Computed values

Formula & Space group & System & Method & Remark & ΔE_f [eV] \\
\hline
SnZn4Au3Sr2 & P-4m2, tetragonal & neutral gold monovacancy (4-fold site), 30-atom cell, from the pure elements & PET-OMat-S (machine-learned potential) & - & 1.23 \\
V3ScB8 & P6/mmm, hexagonal & neutral boron monovacancy (site 1 of 2), 48-atom cell, from the pure elements & r²SCAN+D3(BJ)-ATM & - & 2.63 \\
ZrTi2SnS8 & P2/m & neutral S vacancy (site 3 of 4), 24-atom cell, from the pure elements & MACE-MPA-0+D3(BJ) (machine-learned potential) & - & 1.81 \\
CdKSbCl6 & P312, trigonal & neutral potassium interstitial, 27-atom cell, from the pure elements & HSE06 & doubtful: two programs disagree under PBEsol & -0.87 \\
AlGaInP3 & Pm, monoclinic & neutral indium monovacancy (site 1 of 2), 24-atom cell, from the pure elements & r²SCAN+SOC & - & 4.39 \\
PbLi2K2O4 & C2/m, monoclinic & neutral potassium interstitial, 27-atom cell, from the pure elements & MACE-MPA-0 (machine-learned potential) & - & 1.23 \\
Hg3ZnS2Se2 & Pmm2 & neutral Zn vacancy, 32-atom cell, from the pure elements & LDA & doubtful: it includes the strain energy of another functional's geometry & 3.03 \\
Ag2SbTe2Se & Cm & neutral Se-on-Ag antisite, 36-atom cell, from the pure elements & PET-MAD-S 1.6 (machine-learned potential) & - & 0.54 \\
CuSrF4 & I4/mcm, tetragonal & neutral copper monovacancy, 24-atom cell, from the pure elements & PBEsol & - & 4.04 \\
Ru5Mo2W & Fmm2, orthorhombic & neutral ruthenium antisite on the molybdenum site, 32-atom cell, from the pure elements & rev-vdW-DF2 & doubtful: it includes the strain energy of another functional's geometry & -0.18 \\
GaBAs2 & P3m1 & neutral As vacancy (next to 3 B and 1 Ga), 36-atom cell, from the pure elements & HSE06 & doubtful: it includes the strain energy of another functional's geometry & 2.15 \\
E-phase NiTiSi & - & neutral silicon antisite on the nickel site, 24-atom cell, from the pure elements & MACE-MPA-0 (machine-learned potential) & - & 1.00 \\